Calculated properties

r2SCAN+rVV10 run on SiO2 in non-crystalline form, one Cl2 molecule, at one cell's lowest site, centred 3.43 Å from the nearest atom of the undisturbed glass, closest contact Cl to O 2.90 Å, at rest (remark: a learned potential made the glass) finished: highest harmonic eigenfrequency of the guest with the glass immobilised = 540 cm-1, 2nd highest harmonic vibrational wavenumber of the guest in the rigid glass = 80 cm-1, 3rd highest harmonic frequency from the guest-only partial Hessian = 70 cm-1, ω_harm of the guest (4th highest mode, fixed host) = 60 cm-1, ω_harm of the guest (5th highest mode, fixed host) = 50 cm-1, ω_harm of the guest (6th highest mode, fixed host) = 40 cm-1